Q: What does HSE06//r²SCAN+rVV10 give for initially bare α-MoO3(010), after replacing 3.1 O per nm² by 2 F each (1.29 nm² cell) (remark: the slab may be too thin)?
A: The modification-induced vacuum level shift, measured against the potential deep inside the slab is -0.23 eV.

Task: estimate the DD-PBE0 on HSE06 geometries result for Ga on Al's site next to Mg on Al's site in wurtzite AlN in P63mc (charge 0, spin 1/2, about Cs symmetry, nucleus: Ga with 4 N at 1.92 to 1.96 Å, part of the defect, 1.96 Å from the atom with the most spin) (remark: the isotropic part lacks core polarization).
Answer: isotropic hf interaction constant a of ⁶⁹Ga -94.7 MHz and b(⁶⁹Ga) (axial hf term, A∥ = a + 2b) 2.37 MHz

Q: What does r²SCAN+rVV10 give for the reaction S-S + NH3 → S-NH2 + H-S of one molecule with one S-S bond in amorphous GeS2 (at one 2.05 Å bond picked for a low transition state and for a low product, with the attacked S bonded to 1 S and 1 Ge, and the leaving S to 1 S and 1 Ge at an angle of 104° to the bond, at the transition state) (remark: a learned potential made the glass; other bonds change too)?
A: The Bader charge on the attacked S atom is -0.21 e, the Bader charge of the leaving sulfur is -0.03 e, the Bader charge on the N atom of the molecule is -1.32 e and the Bader charge on the transferred H atom is 0.08 e.

Q: What does r²SCAN+rVV10 give for initially clean anatase TiO2(001) after substitution of 7.0 O atoms per nm², each by 2 Br (1.28 nm² cell) (remark: a rebuilt layer, which a real surface needn't reach; the starting surface has a lower form)?
A: The average Bader charge before modification on lifted surface Ti bonded to 6 added Br is 2.29 e and the ⟨q_Bader⟩ after modification, lifted surface Ti bonded to 6 added Br is 1.91 e.

Task: estimate the RPBE result for a regular As-As bond near the interface of Al2O3 on As-terminated In0.5Ga0.5As(001) (1.2 Å into the In0.5Ga0.5As from interface 1, the upper As-terminated (001) face of In0.5Ga0.5As against Al2O3, total charge 0, reaction: among the atoms of As-As + NH3, a step that breaks As-Al, O-Al and N-H and forms As-H) (remark: one path at one site in one model; a more direct path may be much lower; the products have a lower arrangement; not checked against measurements).
Answer: E_a,rev 0.96 eV

Task: estimate the HSE06-D3(BJ) on r²SCAN+rVV10 geometries result for one O atom on free-standing graphene with a six-atom hole (one ring) whose 6 rim atoms are replaced by O (remark: barely checked against measurements).
Answer: E_b (most stable site, vs. free atom, positive when bound) 3.28 eV, energy relative to ½ O2, at its deepest site -0.60 eV and energy of the most stable site referenced to the pristine-sheet adatom -1.68 eV

Task: estimate the rev-vdW-DF2 result for atomically adsorbed fluorine on the Si termination of tetragonal WSi2(112) after preadsorption of 16.9 Si atoms per nm² (1.24 nm² cell) (remark: the surface itself rearranges; the layer rearranges into a lower form than its reference; the layer has a lower arrangement that the search missed).
Answer: nearest-neighbour F_ads–Si_surf distance 1.63 Å

Q: What does HSE06 (partly with r²SCAN force constants) + T-matrix and Boltzmann transport give for Nb on In's site in ZnInGaO4 in R3m (ordered model, charge +2, no free-carrier scattering, 1e20 defects/cm³) (remark: the same calculation in r2SCAN missed its lab check on dopants that give free carriers; the change in the bonds probably reaches beyond the atoms calculated; the real, disordered material conducts heat much less well)?
A: The mean phonon-defect scattering rate at 3 THz (mass perturbation only) is 9.6 ns⁻¹.

Task: estimate the r²SCAN+rVV10 result for a free-standing (001) slab of monoclinic (P21/c) HfO2 with 6 cation layers (2×1 cell, bare, doped with 2 Sc for Hf and 1 O vacancy per 53 Å² cell, dopants in the middle layers) (remark: not checked against measurements).
Answer: Sc substitution energy, bixbyite-structure Sc2O3 consumed and monoclinic HfO2 produced 0.811 eV per Sc and magnitude of the dopant-induced change in the vacuum potential step across the slab 0.48 eV

Task: estimate the RPBE//rev-vdW-DF2 result for the step HI* + Cl* → HCl* + I* on Rh(111) with a preadsorbed Cl coverage of 6.0 nm⁻² (1.01 nm² cell) (remark: the barrier may be too low, as DFT didn't follow the whole path; DFT didn't follow the whole path).
Answer: energy barrier measured from the isolated adsorbed reactants 0.75 eV and reverse E_a relative to isolated adsorbed products 1.39 eV

Task: estimate the hybrid DFT (HSE06) result for the silicon-nitrogen pair (Si_C–N_C) in 4H-carborundum (4H polytype, charge 0, spin 1/2, on the hexagonal site of C and the quasi-cubic site of C, about Cs symmetry, nucleus: C with 4 Si at 1.85 to 1.89 Å, 1.87 Å from the atom with the most spin, mean of 2 alike) (remark: this charge is never the stable one).
Answer: A_iso(¹³C) 25.4 MHz, axial component b of the carbon-13 hyperfine tensor (A∥ = a + 2b) 2.35 MHz, local spin population from Voronoi analysis 0.034 electrons, N_s↑ − N_s↓ in the atom's PAW sphere 0.004 electrons and atomic p spin population ρ_p (PAW sphere) 0.009 electrons

Task: estimate the r²SCAN+rVV10 result for calcium and tantalum co-doped Hf0.5Zr0.5O2, monoclinic P21/c polymorph, 6.25% and 12.5% of cation sites respectively (stress-free, one quasi-random Hf13Zr13Ta4Ca2O64 cell).
Answer: β 99.2 ° and volume per cation site 34.54 Å³

Q: What does r²SCAN+rVV10 give for the etch step (*Si)(*SiH)2SiH + Cl2(g) → (*Si)(*SiH)SiHCl + *SiHCl (Cl2 breaking the Si-Si chain bond) on (110)-oriented silicon in which every top surface atom carries one H atom (1.25 nm² cell)?
A: The zero-point term in the energy of reaction, referenced to the separated reactants is 0.08 eV.

Q: What does rev-vdW-DF2 give for AlCl3* on Al3Ta(110) (Al-terminated) with 8.6 F per nm² pre-adsorbed (1.4 nm² cell) (remark: a rough estimate, and no saddle; the path's top lies elsewhere)?
A: The penetration energy of the molecule through the preadsorbed layer vs. gas phase is 0.15 eV.

Task: estimate the DFT (r2SCAN) result for an O atom (bonded to 4 Ga; 2.62 Å from the defect) at an O vacancy holding one H (charge +1; as H on metal; the missing O was bonded to 3 Ga; nearest metals Ga at 1.8 Å, Ga at 1.8 Å, Ga at 2.0 Å, Zn at 2.9 Å and Ga at 3.0 Å) in amorphous Ga-Zn-O with Ga:Zn = 5:1 (remark: not checked against measurements; a learned potential made the glass; without the cell's charged background, about 0.2 eV higher per unit of positive charge; with the core hole its sign may differ).
Answer: initial-state contribution to the O 1s binding energy shift from the average over O atoms in the defect-free film 0.33 eV and initial-state O 1s core-level shift (CLS) from the same atom's binding energy in the pristine structure 0.00 eV

Q: What does HISS give for an O vacancy with added NH near the interface of SiO2 on the polar faces of 4H-SiC (0.7 Å into the amorphous SiO2 from interface 2, the C face, (000-1), of 4H-SiC against SiO2) (remark: one site in one model; the defect moves or rebonds away from this site; its rebonding leaves an atom further out short of a bond; not checked against measurements)?
A: The NH-radical binding energy (bound if >0), q = -2 before and after binding is 4.87 eV.